Computed values

Q: What does HSE06 give for Zr3Ta3Ir2 (space group R32) (remark: doubtful: it includes the strain energy of another functional's geometry)?
A: The ΔH_mix relative to Zr₃Ir (Pm3̄n) and Ta₃Ir (Pm3̄n) is 58.84 meV atom⁻¹.

Task: estimate the BEEF-vdW result for tin at the aluminum position (next to 9 Al and 3 Zn) in Al₆Zn₂Ag₃ (space group No. 166) (1 in 24).
Answer: density of states within about 0.4 eV of the Fermi energy 0.332 states/eV per atom

Q: What does PET-OMat-S+D3(BJ) (machine-learned potential) give for Bi₄Ni₂RbCs₃ (space group No. 38)?
A: The maximum zone-centre phonon frequency ω_max of the modelled cell is 237.3 cm-1 and the ΔH_mix relative to Cs₂NiBi₂ (Cmcm) and Rb₂NiBi₂ (Cmcm) is -2.064 meV atom⁻¹.

Task: estimate the rev-vdW-DF2 result for rhenium at the molybdenum position (site 1 of 2) in delta-MoN (space group No. 186) (1 in 16).
Answer: density of states within about 0.4 eV of the Fermi energy 0.374 states/eV per atom

Task: estimate the HSE06 result for PdTi₂N (112̄0) (space group No. 194) (5.9 Å film).
Answer: theoretical VBM–CBM gap 0.00 eV

Q: What does SevenNet-l3i5+D3(BJ) (machine-learned potential) give for SrCa5O6 (space group C2/m)?
A: The heat of formation is -3.05 eV/atom.

Task: estimate the WC result for tin at the gallium position in GaCo₃Hf₃ (space group No. 63) (1 in 6) (remark: doubtful: it includes the strain energy of another functional's geometry).
Answer: energy of substitution 0.83 eV

Q: What does r2SCAN+rVV10 give for the (001) surface of Ca2SiO4 (space group C2/c) (8.9 Å film) (remark: doubtful: it includes the strain energy of another functional's geometry)?
A: The specific surface energy is 0.93 J/m^2.

Task: estimate the rVV10 result for a sheet of CaPS3 (space group R-3) (3 layers).
Answer: harmonic mean of the directional hole effective masses 2.189 m₀

Task: estimate the r2SCAN+D3(BJ)+SOC result for RuMoGe (112̄0) (space group No. 187) (10.5 Å film) (remark: doubtful: it includes the strain energy of another functional's geometry).
Answer: specific surface energy 2.77 J/m^2

Q: What does LDA give for Zn₄HgSTe₄ (100) (space group No. 44) (8.5 Å film)?
A: The electron affinity is 3.77 eV.

Q: What does HISS give for AlCu₂ (101̄0) (space group No. 164) (7.1 Å film) (remark: doubtful: it includes the strain energy of another functional's geometry)?
A: The specific surface energy is 1.61 J/m^2.

Task: estimate the HSE06 result for TaLi₃SSe₃ (space group No. 160).
Answer: theoretical largest spacing between adjacent energy levels near the Fermi level 3.654 eV and theoretical E_LUMO − E_HOMO 3.654 eV

Task: estimate the OFR2 result for neutral antisite silicon on the vanadium sublattice in Ni₂VSi₃ (space group No. 115) (24-atom cell).
Answer: density of states within about 0.4 eV of the Fermi energy 0.494 states/eV per atom, spin polarization near EF 25.97 %, cell spin magnetic moment 2.054 μ_B and largest single-site spin moment (m_max) 1.063 μ_B

Task: estimate the PBEsol result for GaAl₇Zn₄Cu₈ (space group No. 42).
Answer: density of states within about 0.4 eV of the Fermi energy 0.261 states/eV per atom and ΔH_mix relative to Cu₂ZnAl₂ (Pmmn) and Cu₂ZnGa₂ (Pmmn) -2.545 meV atom⁻¹

Q: What does r2SCAN-L give for Al₂GaIn₂As₅ (space group No. 5) (remark: doubtful: it includes the strain energy of another functional's geometry)?
A: The heat of formation is -0.46 eV/atom.